Calculated properties

## the gas-phase dissociation MgEt(NH2) → Mg(NH2) + C2H5
B2GP-PLYP-D3(BJ)//ωB97X-D3(BJ) results
remark: not checked against measurements
dissociation energy at 0 K: 2.35 eV

## gas-phase dissociation SiH2(NHtBu) → SiH(NHtBu) + H
r²SCAN-D4//ωB97X-D3(BJ) results
remark: not checked against measurements
dissociation energy at 0 K: 2.35 eV

## Al(NH2)2 + H channel of gas-phase AlH(NH2)2 dissociation
CCSD(T)//ωB97X-D3(BJ) results
remark: not checked against measurements
dissociation energy at 0 K: 3.73 eV

## gas-phase dissociation Ir(Me-amd)(CO)2 → Ir(Me-amd)(CO) + CO, Me-amd: N,N'-dimethylacetamidinato
B2GP-PLYP-D3(BJ)//ωB97X-D3(BJ) results
remark: not checked against measurements
dissociation energy at 0 K: 3.00 eV

## SiFCl2 + H channel of gas-phase SiHFCl2 dissociation
B2GP-PLYP-D3(BJ)//ωB97X-D3(BJ) results
remark: not checked against measurements
dissociation energy at 0 K: 3.92 eV

## dissociation of gaseous ZrO into Zr and O atoms
ωB97M-V//ωB97X-D3(BJ) results
remark: not checked against measurements; a ground state's spin is unsure; spin-contaminated; an atom's spin-orbit lowering may be too small
dissociation energy at 0 K: 7.60 eV

## gas-phase dissociation Ge(tBu)Cl3 → Ge(tBu)Cl2 + Cl
PBE0-D3(BJ)//ωB97X-D3(BJ) results
remark: not checked against measurements
dissociation energy at 0 K: 3.94 eV

## gas-phase dissociation Hf(CH2tBu)Cl3 → Hf(CH2tBu)Cl2 + Cl
ωB97M-V//ωB97X-D3(BJ) results
remark: not checked against measurements
dissociation energy at 0 K: 5.41 eV

## gas-phase dissociation Zn(NHtBu)2 → Zn(NHtBu) + NHtBu
PBE0-D3(BJ)//ωB97X-D3(BJ) results
remark: not checked against measurements
dissociation energy at 0 K: 3.26 eV

## gas-phase dissociation ZnMe(GeH3) → ZnMe + GeH3
B2GP-PLYP-D3(BJ)//ωB97X-D3(BJ) results
remark: not checked against measurements
dissociation energy at 0 K: 2.91 eV

## the gas-phase dissociation GeCl4(NMe3) → GeCl3(NMe3) + Cl
ωB97M-V//ωB97X-D3(BJ) results
remark: not checked against measurements
dissociation energy at 0 K: 3.26 eV

## InH(PH3) + H channel of gas-phase InH2(PH3) dissociation
r²SCAN-D4//ωB97X-D3(BJ) results
remark: not checked against measurements
dissociation energy at 0 K: 1.70 eV

## SeO2 + Br channel of gas-phase SeO2Br dissociation
B2GP-PLYP-D3(BJ)//ωB97X-D3(BJ) results
remark: not checked against measurements
dissociation energy at 0 K: 0.04 eV

## SiHFI + I channel of gas-phase SiHFI2 dissociation
ωB97M-V//ωB97X-D3(BJ) results
remark: not checked against measurements
dissociation energy at 0 K: 3.14 eV

## gas-phase dissociation GeF4(NMe3) → GeF4 + NMe3
ωB97M-V//ωB97X-D3(BJ) results
remark: not checked against measurements
dissociation energy at 0 K: 1.00 eV

## gas-phase dissociation MoO(OMe) → MoO + OCH3
B2GP-PLYP-D3(BJ)//ωB97X-D3(BJ) results
remark: not checked against measurements
dissociation energy at 0 K: 4.65 eV

## the gas-phase dissociation CH2=NH → H2CN + H, parent molecule: methanimine
r²SCAN-D4//ωB97X-D3(BJ) results
remark: not checked against measurements
dissociation energy at 0 K: 3.50 eV

## gas-phase dissociation Sn(tBu)(NMe2)3 → Sn(NMe2)3 + tBu
PBE0-D3(BJ)//ωB97X-D3(BJ) results
remark: not checked against measurements
dissociation energy at 0 K: 2.01 eV

## the gas-phase dissociation HfCpH → HfCp + H
ωB97M-V//ωB97X-D3(BJ) results
remark: not checked against measurements; a ground state's spin is unsure; spin-contaminated; a structure keeps a stray imaginary mode
dissociation energy at 0 K: 3.10 eV

## GaF + F channel of gas-phase GaF2 dissociation
PBE0-D3(BJ)//ωB97X-D3(BJ) results
remark: not checked against measurements
dissociation energy at 0 K: 2.88 eV

## reaction SbO(OH)(g) → SbO(g) + OH(g)
B2GP-PLYP-D3(BJ)//ωB97X-D3(BJ) results
remark: not checked against measurements
dissociation energy at 0 K: 3.62 eV

## GaFBr + Br channel of gas-phase GaFBr2 dissociation
CCSD(T)//ωB97X-D3(BJ) results
remark: not checked against measurements
dissociation energy at 0 K: 3.55 eV

## the gas-phase dissociation Mo(NtBu)2(NH2) → Mo(NtBu)(NH2) + NtBu
B2GP-PLYP-D3(BJ)//ωB97X-D3(BJ) results
remark: not checked against measurements
dissociation energy at 0 K: 5.21 eV

## the gas-phase dissociation SiCl3(OtBu) → SiCl3 + OtBu
PBE0-D3(BJ)//ωB97X-D3(BJ) results
remark: not checked against measurements
dissociation energy at 0 K: 4.81 eV